First-principles data

Q: What does WC give for L12 Co3Ti (biaxial ε_∥ = -1.2%, (110) plane)?
A: The net spin moment is 0.64 μB per atom.

Q: What does optB86b-vdW give for CdNbAu2 (space group P4/mmm)?
A: The lowest zone-center optical phonon frequency (negative if imaginary) is 72.62 1/cm.

Task: estimate the HSE06 result for InMgRbBr6 (space group P312, trigonal) (in the unit cell of RbCdInBr6).
Answer: calculated bandgap energy 3.96 eV

Q: What does GGA-PBEsol give for InYTe2 (space group Pm, monoclinic) (in the unit cell of YAlTe2)?
A: The mean NN distance is 2.907 Å and the average of the 7 shortest interatomic distances from the In site is 2.978 Å.

Task: estimate the GGA-PBEsol result for MgRb2GeTe4 (space group I-42m, tetragonal).
Answer: lowest zone-center optical phonon frequency (negative if imaginary) 44.01 1/cm

Q: What does r2SCAN+SOC give for TlCdKCl6 (space group P312, trigonal)?
A: The enthalpy of formation is -1.37 eV atom⁻¹.

Task: estimate the HSE06 result for orthorhombic ScLaO3 (space group Pnma, orthorhombic).
Answer: maximum phonon frequency at Γ (simulation cell) 673.3 1/cm

Q: What does MACE-MPA-0 (machine-learned potential) give for W2SO5 (space group P4mm, tetragonal) (biaxial ε_∥ = +1%, (110) plane) (remark: doubtful: it relaxed to a cell whose proportions differ from the given one's by over 8%)?
A: The strain energy is -0.062 meV/atom and the mean biaxial stress (tension positive) is 1.188 GPa.

Q: What does SevenNet-l3i5 (machine-learned potential) give for PdPtSi2 (space group Pmn21) (remark: without LO-TO splitting)?
A: The highest optical phonon frequency at Γ is 359 1/cm.

Task: estimate the HSE06 result for LiAgPb2Br6 (space group R3).
Answer: calculated smallest direct gap 4.101 eV

Q: What does r²SCAN give for Be3HgS2Se2 (space group Fmm2)?
A: The theoretical density is 5.113 g/cc, the mean NN distance is 2.215 Å, the lattice constant a is 7.482 Å, the cell parameter along the b axis is 7.509 Å, the length of lattice vector c is 10.40 Å and the Be–neighbour distance averaged over the 4 closest atoms is 2.206 Å.

Q: What does LDA give for Ga3Al (space group Pm-3m) (remark: doubtful)?
A: The ⟨v_F⟩ is 11.70 10⁵ m/s.

Q: What does r2SCAN+D4 give for InGa2AlSb4 (space group Amm2)?
A: The orientationally averaged effective hole mass (harmonic average) is 0.077 mₑ.

Q: What does r²SCAN give for Cd3TeS2 (space group C2, monoclinic)?
A: The average volume per atom is 25.0 Å^3/atom.

Task: estimate the GGA-PBEsol result for ZrBaN2 (space group R-3m, rhombohedral).
Answer: enthalpy of formation -1.28 eV atom⁻¹

Task: estimate the OFR2 result for PtRh2Ir (space group I4/mmm, tetragonal).
Answer: calculated bandgap energy 0.00 eV